Calculated properties

compound	space group	system	method	remark	result
Pt2Si3	No. 194	(10-10) plane strained biaxially by +3%, remaining dimensions unchanged	HSE06	-	density of states within about 0.2 eV of the Fermi level 0.236 states/eV per atom
O6Ta2V	No. 136	-	HSE06	not the ground state	magnetic moment 0.33 μB/atom